| Formula | Case | Theory | Remark | O K-edge NEXAFS onset shift referenced to the same atom without the defect [eV] | Centre-of-gravity shift of the O K-edge absorption spectrum with respect to the same atom in the defect-free cell [eV] |
|---|---|---|---|---|---|
| non-crystalline In–Ga–Zn oxide with [In]:[Ga]:[Zn] = 2:2:1 | O atom (of a hydroxyl; neighbours Ga at 1.89 Å (which has 4 O), Zn at 2.15 Å (5 O); H at 0.967 Å; 0.97 Å from the defect) at interstitial H (charge +1; as a hydroxyl; nearest metals Ga at 2.3 Å, Zn at 2.6 Å, Ga at 2.9 Å, In at 3.1 Å and Ga at 3.2 Å) | r2SCAN with a full core hole | such values missed their lab check; a learned potential made the glass; includes a lasting rearrangement of the glass | 1.08 | 0.69 |